rigid-ion Morse (force field) run on Si₂GeO₆ (space group C2), (001) biaxial strain, ε = +1.2% finished: energy relative to the unstrained cell = 0.882 meV/atom, mean in-plane stress, positive in tension = 0.859 GPa
DFT-PBE run on SnGeSi₆ (space group Amm2), -0.8% strain applied along the [010] axis finished: energy relative to the unstrained cell = 0.611 meV/atom, uniaxial stress, positive in tension = -1.087 GPa